We ran VASP (PBEsol, Makov-Payne) on three-coordinate fluorine with a neighboring silicon atom in HfO2 at a relative chemical potential Δμ(O) of −3 eV (remark: Fermi level 2 eV below the conduction edge) and found that its formation energy is 0.828 eV.